formula & system & theory & remark & result \\
\hline
MoO$_{2}$ on C/Mo(110) at an C precoverage of 7.1 atoms/nm² & 1.12 nm² cell & rev-vdW-DF2 & the surface itself rearranges; the layer rearranges into a higher form than its reference, and a lower one may exist; the layer has a lower arrangement that the search missed; the search may have missed a lower arrangement of the layer; may include a further rebuilding of the surface & minimum Mo(ads)-Mo(surf) bond distance 2.72 Å; nearest surface Mo distance from adsorbate O 1.89 Å; longest Mo–O bond in the adsorbed species 1.92 Å \\
MoO(NH) adsorbed on Mo/N-terminated β-Mo2N(001) & - & rev-vdW-DF2 & - & minimum Mo(ads)-Mo(surf) bond distance 2.65 Å; nearest surface Mo distance from adsorbate N 2.09 Å; nearest surface Mo distance from adsorbate O 2.02 Å; Mo–N bond length in the adsorbate 1.90 Å; N–H bond length in the adsorbate 1.02 Å; Mo–O bond length in the adsorbate 1.86 Å \\